Simulation summary

ordered Hg0.2Cd0.8Te (R3m), antimony replacing tellurium (SbTe)
functional: the study of a defect (r2SCAN+rVV10, against HSE06's band edges)
defect formation enthalpy at mid-gap EF under the growth conditions most favourable to the defect: 0.76 eV

Mg2Al2O5 (C2/m), interstitial Cu
functional: the study of a defect (r2SCAN, against HSE06's band edges)
defect formation enthalpy at mid-gap EF under the growth conditions most favourable to the defect: 4.53 eV
Cu_i formation energy (EF at midgap, elemental Cu reference): 4.53 eV

AlTe (P63/mmc), interstitial H
functional: the study of a defect (r2SCAN+rVV10, against HSE06's band edges)
defect formation enthalpy at mid-gap EF under the growth conditions most favourable to the defect: 1.25 eV

Li3Cu3Zn2Al6SeS13 (P1), P on S's site
functional: the study of a defect (r2SCAN, against HSE06's band edges, with one trapped carrier's self-interaction removed)
defect formation enthalpy at mid-gap EF under the growth conditions most favourable to the defect: 0.03 eV

GaCd2AgSe2S2 (Cm), interstitial hydrogen (H_i)
functional: the study of a defect (r2SCAN+rVV10, against HSE06's band edges)
defect formation enthalpy at mid-gap EF under the growth conditions most favourable to the defect: 0.81 eV

ZnMg2O3 (C2/m), zinc vacancy (VZn)
functional: the study of a defect (r2SCAN+rVV10, against HSE06's band edges, with one trapped carrier's self-interaction removed)
defect formation enthalpy at mid-gap EF under the growth conditions most favourable to the defect: 0.83 eV

C4S6 (P21/c), B on C's site
functional: the study of a defect (r2SCAN+rVV10, against HSE06's band edges)
defect formation enthalpy at mid-gap EF under the growth conditions most favourable to the defect: -0.39 eV

Zn2HgLiBS5 (P1), phosphorus replacing sulfur (PS)
functional: the study of a defect (r2SCAN+rVV10, against HSE06's band edges, with one trapped carrier's self-interaction removed)
defect formation enthalpy at mid-gap EF under the growth conditions most favourable to the defect: 1.76 eV